1. adsorbed Co(CH2CHCH)(CO)3 on Si-terminated CoSi2(111): rev-vdW-DF2 (remark: this method missed its lab check) formation energy referenced to solid Co and gas-phase CH4, H2O and H2 7.62 eV
2. anatase TiO2 with 2 Sc for Ti and 2 Sb for Ti in 8 formula units, lowest arrangement found, stress-free, space group P2221: r2SCAN+rVV10 (remark: not checked against measurements) maximum O displacement from the ideal position 0.13 Å
3. vanadium–vacancy pair, with V substituting for Mo and the vacancy on the Se sublattice, in free-standing single-layer 2H-MoSe2: dielectric-dependent range-separated hybrid r2SCAN (remark: the defect holds the carrier little better than the perfect sheet does; such values missed their lab check) (1−/2−) defect level above the top of the valence band 2.47 eV, (1−/2−) defect level below the bottom of the conduction band -0.04 eV, ε(-1/-2) − E_vac -3.51 eV
4. amorphous Ga2O3, Ga atom (with a share of the trapped electrons; neighbours O at 1.86, 1.92 and 1.96 Å; nearest metal Ga at 2.49 Å; 1.59 Å from the defect) at an O vacancy (charge 0; the missing O was bonded to 3 Ga; nearest metals Ga at 1.6 Å, Ga at 1.6 Å, Ga at 1.9 Å, Ga at 3.4 Å and Ga at 3.5 Å): LAK ΔSCF on r2SCAN geometries (remark: not checked against measurements; a learned potential made the glass) ΔBE(Ga 2p) relative to the Ga mean in the defect-free film 0.00 eV
5. breaking of the Si-O bond in a cluster model of SiO2, SiF3-OSi(OH)3, on reaction with HF2⁻ in the aqueous phase, 3 further explicit waters, etchant at 1 mol/L, associative path: ωB97M-V/C-PCM//B3LYP-D4 (remark: this method missed its lab check; in ωB97M-V/SMD it lies below a neighboring minimum, so is no barrier from that side) Gibbs free energy change at 25 °C from the isolated reactants to the third transition state (transfer of hydrogen) -38.7 kJ/mol
6. S_Nb defect 3.3 Å beneath the Si-terminated (10-12) surface of NbSi2, S relaxes off the site: rev-vdW-DF2 (remark: metastable, as a structure with a displaced host atom lies lower) signed vertical distance of S above the clean slab's top atoms -3.19 Å, S displacement from the ideal lattice site 0.97 Å, distance between S and the closest Si atom 2.35 Å, distance between S and the closest Nb atom 2.67 Å, QTAIM charge of S -1.12 e, largest shift in a host atom's position 0.44 Å
7. 4H-SiC (P63mc) with Sn on 2.08% of the Si sites (1.0×10²¹ cm⁻³), periodic array of neutral dopants, site beside 4 C (hexagonal), at the undoped r2SCAN lattice, site symmetry 3m, no spin-orbit coupling: r2SCAN meta-GGA (remark: not checked against measurements; another form is close in energy, and other methods may prefer it) ratio of free-carrier concentration in the host bands to dopant concentration 0.00
8. clean (100)-oriented MgO surface, surface O atom (bonded to 4 Mg, and to Zr of the adsorbate; 0.5 Å above the adsorbate-free surface's top heavy atom) beside intact adsorbed ZrCl4, coverage 0.71 per nm²: PBEsol ΔSCF on r2SCAN+rVV10 geometries (remark: its lab check passed, but had no case like this; a bond of the surface opens) BE(O 1s) relative to E_vac of the surface prior to adsorption (single-line experimental calibration) 535.78 eV, binding energy offset of the oxygen 1s photoemission peak from the substrate's own peak 1.74 eV
9. W on Pd's site in amorphous Pd80Si20, mean over sites: RPBE on r2SCAN geometries (remark: the same calculation in r2SCAN missed its lab check; a learned potential made the glass; only 2 sites gave a value; sites were chosen for an easy hop of the host's atom) vacancy-assisted diffusion activation energy measured from the Pd self-diffusion value (difference of migration barriers, less the binding to the vacancy) 0.49 eV
10. Re2Al (space group #139), exchange of a host Al atom with a neighboring Al vacancy, 2.98 Å jump with fractional vector -1, 0, 0: RPBE (remark: not checked against measurements) saddle-point energy relative to the initial state 2.96 eV
11. H⁻ + GaH2(OH2)⁺ ion-pair channel of gas-phase GaH3(OH2) under electron impact: PBE0-D3(BJ)//ωB97X-D3(BJ) (remark: not checked against measurements) E_th (thermochemical, 0 K) 8.60 eV
12. gas-phase reaction B(iPr)3 → BH(iPr)2 + propene: transition-state theory on PBE0-D3(BJ) (remark: not checked against measurements; the saddle lies below the separated products) base-10 logarithm of the high-pressure limiting rate constant (in s⁻¹) at 200 °C -1.8, base-10 logarithm of the high-pressure limiting rate constant (in s⁻¹) at 300 °C 0.8, base-10 logarithm of the high-pressure limiting rate constant (in s⁻¹) at 400 °C 2.6
13. AlH2I/Cu(111): detailed balance with unit sticking on rev-vdW-DF2 (remark: this method missed its lab check on binding energies) desorption rate constant at 200 °C, log10(k/s⁻¹) -3.6, desorption rate constant at 300 °C, log10(k/s⁻¹) -0.1, desorption rate constant at 400 °C, log10(k/s⁻¹) 2.3
14. AlN (wurtzite), Hf content 6.25% of cation sites, compensating cation vacancies 2.08% of cation sites, stress-free, one quasi-random Al44Hf3N48 cell, uniform polarization reversal through the layered hexagonal structure: r2SCAN+rVV10 transition-state volume per cation 20.11 Å3, c/a ratio at the transition state 1.290, calculated band gap E_g (at the transition state) 3.38 eV
15. c-BAs, Mg on the B site, charge -1, no free-carrier scattering: HSE06 (partly with r2SCAN force constants) + T-matrix and Boltzmann transport (remark: the same calculation in r2SCAN missed its lab check on dopants that give free carriers) defect density required to reduce the lattice thermal conductivity by 10% at 300 K 3.4e+17 per cm³, defect density required to reduce the lattice thermal conductivity by 50% at 300 K 3.7e+18 per cm³
16. alpha-As2Te3, Zn on the As site, on the 4i site with 6 Te neighbours at a mean 2.88 Å: HSE06 hybrid DFT (remark: a charge may not be stable; a further charge may be stable; this method missed its lab check) maximum stable charge state 1 e, lower end of the stable charge-state range -1 e